DFT results

Within HISS, As incorporated on the Al sublattice (next to 9 Al and 3 Mo) in MoAl₅ (space group R3̄c, #167) (1 in 40) is found to have a DOS near EF (about ±0.4 eV) of 0.221 states/eV per atom.
Within DFT (r2SCAN), BiMn₇O₁₂ (space group Cm, #8) is found to have a DOS near EF (about ±0.4 eV) of 0.157 states/eV per atom, a near-EF spin polarization of 99.92 % and a maximum site-projected spin moment of 3.584 μ_B.
RbNaTeBr₆ (space group P312, #149) was studied in rMS-RPBEl, where its calculated lowest direct bandgap equals 2.873 eV.
Within DFT (r2SCAN), the (0001) surface of RuRh3 (space group P63/mmc) (8.6 Å film) is found to have an electron work function of 5.2 eV.
The (1 1 0) facet of Heusler HfPd₂Sn (11.5 Å film) was studied in optB86b-vdW, where its electron work function equals 4.5 eV.
A neutral S antisite on the C site in Zr₃C₂S (space group P6₃/mmc, #194) (48-atom cell) was studied in DFT (PBEsol), where its DOS near EF (about ±0.4 eV) equals 0.298 states/eV per atom.
The (1 0 0) facet of Cd₂HgTe₃ (space group Cmc2₁, #36) (13.8 Å film) was studied in hybrid DFT (HSE06), where its ionization energy equals 5.6 eV.
The (112̄0) facet of Ta₃MoGa₂C₂ (space group P3m1, #156) (6.2 Å film) was studied in HISS+SOC, where its calculated band gap equals 0.0 eV.
B19′ TiPd was studied in DFT (r2SCAN), where its lattice parameter along the a axis equals 2.782 angstrom, its lattice parameter b equals 4.549 angstrom, its lattice constant c equals 4.895 angstrom, its crystallographic density Dx equals 8.288 g/cm^3, its mean nearest-neighbour distance equals 2.689 angstrom and its conventional unit cell angle β equals 93.75 °.
Zr incorporated on the Ti sublattice in Ti₂NbIn (space group Fm3̄m, #225) (1 in 16) was studied in hybrid DFT (HSE06), where its DOS near EF (about ±0.4 eV) equals 0.718 states/eV per atom.
Ag3CuCo2Sn2 (space group R-3m) was studied in DFT (r2SCAN), where its DOS near EF (about ±0.4 eV) equals 0.459 states/eV per atom.
Within r2SCAN+SOC, a neutral Cu-on-Y antisite in Y2CuSe (space group R-3m) (28-atom cell) is found to have a DOS near EF (about ±0.4 eV) of 0.668 states/eV per atom.
Within sX-LDA, CsTiTe2 (space group C2/c) (remark: doubtful) is found to have a hole effective mass mh* harmonically averaged over directions of 0.893 m₀.
Within DFT (PBEsol), K2AgCoH6 (space group P-3m1) (remark: without LO-TO splitting) is found to have a highest Γ-point phonon frequency of 1756 cm^-1.
C incorporated on the S sublattice (4-fold site) in Bi₂OS₂ (space group P4/nmm, #129) (12.5% C) was studied in rVV10 (remark: doubtful: the moment doesn't fit the electron count, so bands are partly filled on this k-mesh), where its total spin magnetic moment of the cell equals 1 μ_B and its maximum site-projected spin moment equals 0.701 μ_B.
Ga substituting for Sn in K2SrSnBr6 (space group R3) (1 in 4) was studied in DD-r2SCANH, where its calculated HOMO-LUMO energy gap ΔEHL equals 2.239 eV, its total spin magnetic moment of the cell equals 1 μ_B and its maximum site-projected spin moment equals 0.419 μ_B.
Within r2SCAN+D3(BJ), a two-dimensional (2D) nanosheet of dehydroxylated pyrophyllite (Al₂Si₄O₁₁) (space group P1̄, #2) (1 layer) is found to have an ionization energy of 7.3 eV.
A two-dimensional (2D) nanosheet of SbSe₂ (space group P3̄m1, #164) (1 layer) was studied in rVV10, where its electron work function equals 5.6 eV.
Within AM05, Ti₂CoGa (space group P4/mmm, #123) is found to have a DOS near EF (about ±0.2 eV) of 1.169 states/eV per atom and a ⟨vF⟩ of 1.992 10⁵ m/s.
In4SbSe3 (space group I4/mmm) was studied in DFT (PBEsol), where its formation energy per atom equals -0.4 eV atom⁻¹.
PtAgO2 (space group P2/m) was studied in DFT-LDA, where its formation energy per atom equals -0.6 eV atom⁻¹.
A neutral Co vacancy in Sr2CoAuN (space group P4/mmm) (30-atom cell) was studied in DFT (r2SCAN) (remark: doubtful: the cells may be in different spin or electronic states, so their differences needn't come from the stated change), where its DOS near EF (about ±0.4 eV) equals 0.375 states/eV per atom.
Within hybrid DFT (HSE06), a neutral Ca antisite on the Ni site (site 2 of 4) in Ca₃YNi₈ (space group Cm, #8) (36-atom cell, from the pure elements) (remark: doubtful: it includes the strain energy of another functional's geometry) is found to have a formation enthalpy of 2.3 eV.
Within hybrid DFT (HSE06), NbTi5C6 (space group P-3m1) is found to have a DOS near EF (about ±0.4 eV) of 0.153 states/eV per atom.
Zr substituting for Nb (next to 12 Cr, 3 Nb and 1 W) in Nb3WCr8 (space group P3m1) (1 in 9) was studied in hybrid DFT (HSE06), where its DOS near EF (about ±0.4 eV) equals 0.674 states/eV per atom.
Within hybrid DFT (HSE06), the (0 0 1) facet of YCuS₂ (space group P2₁2₁2₁, #19) (18.5 Å film) is found to have an E_vac − E_CBM of 4.1 eV.
ZrV₉Mo₂Si₄ (space group P1, #1) (far pair) was studied in PET-OMat-S (machine-learned potential) (remark: doubtful: the cells may differ in a second way, such as a distortion that only some of them made, so their differences needn't come from the stated change), where its pair interaction energy E_int (negative values indicate attraction) equals -0.535 eV.
Within r2SCAN+D3(BJ)-ATM, a neutral O vacancy (site 2 of 3) in SrCaGa4O8 (space group Imm2) (28-atom cell, from the pure elements) is found to have a formation enthalpy of 4.0 eV.
The neutral H interstitial in In₅Al₂PAs₆ (space group Imm2, #44) (28-atom cell) was studied in hybrid DFT (HSE06), where its calculated maximum bandgap in the neighbourhood of the Fermi energy equals 0.862 eV and its calculated HOMO-LUMO energy gap ΔEHL equals 0.000 eV.
Within hybrid DFT (HSE06), Ag5Se2S (space group Imm2) is found to have a DOS near EF (about ±0.2 eV) of 0.411 states/eV per atom.
Within SG4, Hf₅IrNi₂ (space group Fmmm, #69) is found to have a DOS near EF (about ±0.4 eV) of 0.995 states/eV per atom.
A (11-20) film of CaLa2P (about 8 Å thick (on the ordered crystal's own axes), with Ba for the outermost Ca) was studied in hybrid DFT (HSE06), where its electron work function equals 2.6 eV.